When tetragonal HfTi2ZrO (P4/mmm) is calculated with MACE-MPA-0 (machine-learned potential) (remark: doubtful: the cell and its end members may not have kept one structure), the enthalpy of mixing ΔH_mix from the Pm-3m end members Hf3ZrO and Ti3ZrO is 3.167 meV/atom.